Calculated properties

Ga$_{2}$Se$_{3}$ in I4$_{1}$md
functional: HSE06
unit-cell parameter a: 7.125 Å
unit cell dimension c: 11.18 Å
volumetric mass density: 4.406 g cm⁻³
average distance from each atom to its closest neighbor: 2.383 Å
mean interatomic distance between gallium and its 4 nearest neighbouring atoms: 2.431 Å

Nb$_{2}$SrBa$_{3}$O$_{9}$ in P-3m1, substitutional As on the O site (6-fold site), substitution level 1/18
functional: r2SCAN
calculated electronic gap between occupied and empty levels: 0.000 eV

rock-salt TiC in Fm-3m, substitutional Mg on the Ti site, substitution level 1/27
functional: SG4
D(E) averaged from about 0.4 eV below to about 0.4 eV above E$_{F}$: 0.201 states/eV per atom

3R-WS$_{2}$ in R3m
functional: r2SCAN+rVV10
remark: doubtful: it includes the strain energy of another functional's geometry
formation energy from the elements: -0.97 eV atom⁻¹
expt.: WS2 (P63/mmc): formation enthalpy -62 kcal/mol (298 K)

MgScPd4Ga2 in R-3m
functional: r2SCAN
D(E) averaged from about 0.4 eV below to about 0.4 eV above E$_{F}$: 0.421 states/eV per atom

TiAu, (100) film, about 14 Å thick
functional: HSE06
D(E) averaged from about 0.2 eV below to about 0.2 eV above E$_{F}$: 0.442 states/eV per atom
spin polarization around the Fermi energy: 6.97 %
largest atomic spin magnetic moment: 1.227 Bohr magnetons

In4Te2SeS in R3m, I substituting for Te (site 2 of 2), 1 in 8
functional: PBEsol+D3
calculated largest energy gap near the Fermi level: 0.253 eV
calculated electronic gap between occupied and empty levels: 0.000 eV

hexagonal MgB$_{2}$, substitutional Bi on the Mg site, substitution level 1/8
functional: r2SCAN-L
D(E) averaged from about 0.4 eV below to about 0.4 eV above E$_{F}$: 0.210 states/eV per atom

Ga$_{2}$NiCo$_{2}$IrFe$_{2}$ in P-4m2, neutral missing Ir atom, 32-atom host supercell
functional: PBEsol
mean outward relaxation of the nearest neighbours around the defect: -0.070 Å
maximum change in position of a host atom: 0.143 Å

CrRbC$_{2}$O$_{6}$ in R-3
functional: r2SCAN
largest atomic spin magnetic moment: 2.591 Bohr magnetons

Pd$_{5}$Ti$_{3}$ in P4/mmm, substitutional Cr on the Ti site (next to 10 Pd and 4 Ti), substitution level 1/12
functional: r2SCAN
remark: doubtful
total spin moment m$_{s}$ of the cell: 2.511 Bohr magnetons

RhIrLa$_{2}$B$_{2}$N$_{2}$(001) surface in P-4m2, film 15.0 angstroms in thickness
functional: PET-OMAD-S (machine-learned potential)
surface energy: 0.65 J m⁻²

Sc$_{2}$PTe$_{2}$ in R-3m
functional: HSE06+D3(BJ)
remark: doubtful: it includes the strain energy of another functional's geometry
formation energy from the elements: -1.32 eV atom⁻¹

InBSb$_{2}$(11-20) surface in P3m1, film 8.1 angstroms in thickness
functional: PBEsol
remark: doubtful: the gap is so narrow that the bands may be crossed or inverted
calculated band-gap energy: 0.08 eV

Ba3Ag2Sn2, (001) film, about 8 Å thick (on the ordered crystal's own axes), with Si for the outermost Sn
functional: PBEsol
D(E) averaged from about 0.2 eV below to about 0.2 eV above E$_{F}$: 0.687 states/eV per atom

Ni$_{7}$PdFe$_{4}$(001) surface in P-1, film 18.4 angstroms in thickness
functional: r2SCAN
surface energy: 2.28 J m⁻²

SnTaTi$_{2}$ in P4$_{2}$/mmc
functional: HISS
D(E) averaged from about 0.4 eV below to about 0.4 eV above E$_{F}$: 1.003 states/eV per atom

Sr2AlSbO6 in Fm-3m
functional: PBEsol
calculated largest energy gap near the Fermi level: 2.179 eV
calculated electronic gap between occupied and empty levels: 2.179 eV

VMgO$_{3}$ in Cmcm
functional: PBEsol
G$_{VRH}$: 34.66 GPa
Hill-averaged Young's modulus: 94.67 GPa
largest atomic spin magnetic moment: 0.992 Bohr magnetons
Poisson's ratio (Voigt–Reuss–Hill average): 0.366
longitudinal sound velocity v$_{l}$ (polycrystalline): 7.445 km/s
transverse acoustic velocity v$_{T}$ in polycrystalline form: 3.426 km/s

Na$_{2}$RbSbO$_{4}$(100) surface in I-42m, film 5.9 angstroms in thickness
functional: r2SCAN
VBM depth below vacuum: 6.23 eV

AlPtMo$_{3}$Nb$_{3}$ in R3, substitutional Zn on the Al site, substitution level 1/4
functional: r2SCAN
D(E) averaged from about 0.4 eV below to about 0.4 eV above E$_{F}$: 1.016 states/eV per atom

Ag$_{4}$PdLiPt$_{10}$ in Cmmm
functional: r2SCAN
volumetric mass density: 16.71 g cm⁻³
average distance from each atom to its closest neighbor: 2.739 Å
unit-cell parameter a: 5.522 Å
length of lattice vector b: 16.26 Å
unit cell dimension c: 5.523 Å
mean interatomic distance between palladium and its 12 nearest neighbouring atoms: 2.757 Å

Y$_{3}$Se$_{2}$S$_{2}$(001) surface in C2/m, film 13.6 angstroms in thickness
functional: PBEsol
surface energy: 0.51 J m⁻²

MoZn3 in Pm-3m, neutral Zn vacancy, 32-atom cell
functional: r2SCAN
mean outward relaxation of the nearest neighbours around the defect: -0.044 Å
maximum change in position of a host atom: 0.084 Å

SnHgSe in P3m1, substitutional Ge on the Sn site, substitution level 1/9
functional: N12
calculated largest energy gap near the Fermi level: 0.228 eV
calculated electronic gap between occupied and empty levels: 0.228 eV

Al$_{5}$Pd$_{2}$Ba in Immm
functional: HISS
D(E) averaged from about 0.2 eV below to about 0.2 eV above E$_{F}$: 0.268 states/eV per atom

Pt$_{3}$TiTe$_{8}$ in P-3m1, neutral antisite Ti on the Pt sublattice (site 1 of 2), 36-atom host supercell
functional: optB86b-vdW
D(E) averaged from about 0.4 eV below to about 0.4 eV above E$_{F}$: 0.572 states/eV per atom

ordered Hf$_{0.5}$Zr$_{0.375}$Ti$_{0.125}$ in Pmn2$_{1}$
functional: MVS
D(E) averaged from about 0.4 eV below to about 0.4 eV above E$_{F}$: 0.783 states/eV per atom

ordered Sn$_{0.4375}$Si$_{0.5625}$ in Pmm2
functional: PBEsol
calculated electronic gap between occupied and empty levels: 0.000 eV

GeSi$_{2}$ in P2/m, neutral missing Ge atom (site 1 of 2), in the germanium-rich limit, using a cell of 48 atoms
functional: SevenNet-0 (machine-learned potential)
E$_{form}$: 2.19 eV

GaS(100) surface in Pnnm, film 10.4 angstroms in thickness
functional: r2SCAN
electron affinity (EA): 4.00 eV

orthorhombic RuCrO4(010) surface in Cmmm, orthorhombic, 9.6 Å film
functional: r2SCAN
remark: doubtful
work function: 6.01 eV